DFT results

Task: estimate the HSE06 result for the (001) face of NbV2Ga2 (C2/m) (t_film = 14.5 Å) (remark: doubtful: the cells may be in different spin or electronic states, so their differences needn't come from the stated change).
Answer: electronic density of states near the Fermi level (within about 0.2 eV) 0.467 states/eV per atom

Q: What does HSE06 give for the (11-20) face of PdAgSn2 (P-3m1) (t_film = 10.4 Å)?
A: The electronic density of states near the Fermi level (within about 0.2 eV) is 0.354 states/eV per atom.

Q: What does PBEsol give for the (10-11) face of MnFe6Ge6 (P6/mmm) (t_film = 7.5 Å)?
A: The electronic density of states near the Fermi level (within about 0.2 eV) is 0.935 states/eV per atom, the spin polarization ratio near the Fermi energy is -19.44 % and the largest local magnetic moment (spin contribution) is 3.349 μB.

Task: estimate the r2SCAN+SOC result for TiAu2Al (Fm-3m).
Answer: electronic density of states near the Fermi level (within about 0.2 eV) 0.459 states/eV per atom and mean Fermi speed 4.630 10⁵ m/s

Task: estimate the HSE06 result for RhCo2Ni2Al5 (P4/mmm).
Answer: electronic density of states near the Fermi level (within about 0.2 eV) 0.250 states/eV per atom, spin polarization ratio near the Fermi energy -0.66 % and largest local magnetic moment (spin contribution) 1.182 μB

Task: estimate the TASK result for Ni2Sn3 (P6_3/mmc).
Answer: electronic density of states near the Fermi level (within about 0.2 eV) 0.302 states/eV per atom

Task: estimate the r2SCAN result for Sc4PdIn3 (P4/mmm).
Answer: electronic density of states near the Fermi level (within about 0.2 eV) 0.657 states/eV per atom

Q: What does HSE06 give for the (100) face of Ag2Zn3Ga2 (C2/m) (t_film = 13.0 Å) (remark: doubtful)?
A: The electronic density of states near the Fermi level (within about 0.2 eV) is 0.295 states/eV per atom.

Q: What does HSE06 give for a (110) film of AgCu3 (about 8 Å thick ({100} on the underlying cubic axes)) (remark: doubtful)?
A: The electronic density of states near the Fermi level (within about 0.2 eV) is 0.288 states/eV per atom.

Task: estimate the PBEsol result for the (100) face of FePtNi2 (I4/mmm) (t_film = 3.6 Å).
Answer: electronic density of states near the Fermi level (within about 0.2 eV) 1.122 states/eV per atom, spin polarization ratio near the Fermi energy -57.23 % and largest local magnetic moment (spin contribution) 3.119 μB

Q: What does rev-vdW-DF2 give for Sr2InSn (P2_1/m)?
A: The electronic density of states near the Fermi level (within about 0.2 eV) is 0.589 states/eV per atom.

Task: estimate the PBEsol result for the (001) face of Nb4Au (C2/m) (t_film = 21.7 Å).
Answer: electronic density of states near the Fermi level (within about 0.2 eV) 0.919 states/eV per atom